formula & case & method & remark & result \\
\hline
hydroxylated α-Al2O3(0001) surface with 15.3 bridging OH groups per nm² & band of the bend of OH bonded to two Al (the 2nd highest in wavenumber of 3 such; 2 modes per cell) at the reacting site before the step O-H* + SiMe2(NMe2)2 → O-SiMe2(NMe2)* + HNMe2, 1.4 nm² surface cell & r²SCAN+rVV10 & such values missed their lab check in r2SCAN+rVV10; less sure, as it couples to atoms that were held & lowest harmonic frequency in the band 806 cm^-1; harmonic wavenumber of the highest mode in the band 818 cm^-1 \\
monoclinic HfO2 & Si–vacancy complex (Si_Hf–V_O), charge 0, at a 3-fold site of O, C1 symmetry, atom: the defect's Si, with 3 O as neighbours & r²SCAN & - & Einstein frequency along the stiffest axis (all other atoms fixed) 489 cm^-1; second-highest vibrational wavenumber from the single-atom partial Hessian (all other atoms frozen) 433 cm^-1; lowest principal Einstein frequency of the atom with the rest of the lattice held fixed 379 cm^-1 \\
CN(ads) → C(ads) + N(ads) over Si-terminated NbSi2 (10-12) & - & r²SCAN+rVV10//rev-vdW-DF2 & not checked against measurements; the surface itself rearranges & ΔE of reaction with adsorbates at infinite separation -0.48 eV \\
post-reactive complex for Rh(CH2CHCH2)3 + SiHCl3 → Rh(CH2CHCH2)2(SiCl3) + CH3CHCH2 (silylation, gas phase) & singlet state & ωB97M-V//ωB97X-D3(BJ) & not checked against measurements & H − H(separated reactants) at 298 K -126.9 kJ/mol \\
elementary step CH3CH(CH3)O* + N2H4* → CH3CH(CH3)OH* + NH2NH* on N/Ti-terminated TiN(100) & - & optB88-vdW//rev-vdW-DF2 & not checked against measurements & ΔE of reaction with adsorbates at infinite separation 0.62 eV \\
uncovered (0001) face of ruthenium & Cl atom (bonded to 3 Ru of the surface; one of 2 alike) of the adsorbed product of the step SiH2Cl* → SiH2* + Cl* (earlier: SiH2Cl2 dissociates at its bond to Cl), adsorbed at a surface density of 0.99 × 10¹⁴ per cm² & r²SCAN on r²SCAN+rVV10 geometries & two H had left the Si atom beforehand, which the equation doesn't show; the product may have lower forms & Cl Bader charge (ground state) -0.46 e; final-state partial charge on Cl from Bader analysis, including the charge of the core hole -0.02 e; screening electrons gained by the adsorbate with the core hole (Bader count, which overstates charge transfer) 0.63; range (max − min) of Cl 2p3/2 shifts over like atoms in the initial-state approximation 0.07 eV \\
polar orthorhombic (Pca2_1) Hf0.5Zr0.5O2, Ge on 3.12% of cation sites, uncompensated O vacancies on 3.12% of O sites & stress-free cell, one SQS of composition Zr16Hf15GeO62, uniform +P to -P reversal, polar ↔ spacer layers & r²SCAN & not checked against measurements & reaction energy of polarization switching, E_final − E_initial, without dopant rearrangement -0.6 meV per formula unit; Psp (half the switching charge along c) 47.7 μC/cm2 \\
Si(100)-(2×1), with one H on each dimer atom & ordered monolayer of the alkene C14H28 (Si-H* + R-CH=CH2 → Si-CH2CH2R*, R = dodecyl), 3.38 molecules per nm², 2 per cell & rev-vdW-DF2 & this kind of calculation missed its lab check; such tilts were far too large & average chain tilt angle with respect to the surface normal 56 deg \\